Q: What does LDA give for NbAu (P4/mmm)?
A: The density of states N(E) averaged over approximately EF ± 0.2 eV is 0.864 states/eV per atom and the average vF is 5.246 10⁵ m/s.